Simulation summary

Compound	Space group	Functional	Result
Sr2Ga3Sn	Fmmm, No. 69	r2SCAN	imaginary part of the interband dielectric function at 3 eV 15; imaginary part of the interband dielectric function at 5 eV 5.9
Y8Cu7MgO20	P1, No. 1	HSE06	largest unsigned sphere-projected magnetic moment among copper sites 0.71 μB; largest unsigned sphere-projected magnetic moment among oxygen sites 0.17 μB
La3NpP2N8	P-3m1	r²SCAN shifted to the HSE06 gap	static index of refraction (electronic only) 2.65; ε_inf 7.01; optical constant n at 589 nm 2.89; optical birefringence (λ → ∞) 0.058; birefringence at 589 nm 0.058; absorption threshold for vertical transitions at α = 1 μm⁻¹ 2.36 eV
C4H4N6O4	P21/c	r²SCAN+rVV10	m_h* normal to the bc plane 2.9 mₑ; m_h* (∥ b) 3.2 mₑ; effective mass of holes in the c direction 3.6 mₑ
ZnInGaTe3S	P1, No. 1	r²SCAN+rVV10	ratio of bulk modulus to shear modulus 1.79; longitudinal speed of sound 3.43 km/s; transverse wave speed c_T 1.94 km/s; Debye velocity 2.16 km/s; Θ_D 208 K; κ_min 0.43 W/m·K
Y2Pt4Ge3Sb	P-4m2, No. 115	r2SCAN	EFG V_zz (Y) 3.01 ×10²¹ V/m²; η of the EFG at Y 0.12; EFG V_zz (Sb) -10.6 ×10²¹ V/m²; η of the EFG at Sb 0.00; Sb quadrupolar coupling magnitude 139 MHz; max. NQR freq. (Sb) 41.7 MHz
PuWB4	Pbam, No. 55	r2SCAN	magnetic moment 0.00 Bohr magnetons per atom
C15H11NO2	P-1, No. 2	HSE06	computed band gap 3.51 eV
NaCaBrCl2	P2_1/m, No. 11	r²SCAN+rVV10	Ca quadrupolar coupling magnitude 0.786 MHz; max. NQR freq. (Ca) 0.164 MHz; EFG V_zz (Br) -2.66 ×10²¹ V/m²; η of the EFG at Br 0.05; Br quadrupolar coupling magnitude 19.9 MHz; max. NQR freq. (Br) 9.93 MHz
Zr2CrPt	P4/mmm, No. 123	r2SCAN	reflectivity (450 nm) 53 %; reflectivity (550 nm) 57 %; reflectivity (633 nm) 56 %; reflectivity (650 nm) 57 %
TaMn3	R-3m	r2SCAN	d_NN(Mn–Mn) 2.39 Å; minimum tantalum–manganese bond distance d_min 2.80 Å
CuCdAlTe3	Cm, No. 8	r²SCAN+rVV10 shifted to the HSE06 gap	computed E_onset − E_g 0.25 eV; absorption threshold for vertical transitions at α = 10 μm⁻¹ 2.80 eV; direct absorption coefficient at 589 nm 3.3 per μm; ideal solar cell efficiency η (thickness L = 0.5 μm, direct absorption) 25.3 %
PdS2O7	P2_1/c, No. 14	r2SCAN	Pd 4d orbital occupancy per atom 8.3; VBM-referenced center of mass of the occupied Pd 4d partial DOS -1.71 eV; S 3p orbital occupancy per atom 1.1; VBM-referenced center of mass of the occupied S 3p partial DOS -6.63 eV; O 2p orbital occupancy per atom 4.7; VBM-referenced center of mass of the occupied O 2p partial DOS -3.74 eV
RbTlHg2Cl8	P-1	r²SCAN+rVV10	Rb 4p orbital occupancy per atom 6.0; VBM-referenced center of mass of the occupied Rb 4p partial DOS -8.57 eV; Tl 6s orbital occupancy per atom 1.1; VBM-referenced center of mass of the occupied Tl 6s partial DOS -5.82 eV; Tl 6p orbital occupancy per atom 1.3; Hg 5d orbital occupancy per atom 9.9
Na2Pd(SeO3)2	C2/m	HSE06	computed E_g^dir 3.48 eV; computed band gap including spin-orbit coupling 3.46 eV
NaPd6Si4	P-6m2, No. 187	r2SCAN	plasma frequency 3.47 eV; root mean square (RMS) electron velocity on the Fermi surface 5.01 ×10⁵ m/s; ρλ 22.5 ×10⁻¹⁶ Ω m²; smallest intraband plasma frequency 3.09 eV; largest intraband plasma frequency 4.14 eV; resistivity scaling figure of merit ρλ for the best axis 16.1 ×10⁻¹⁶ Ω m²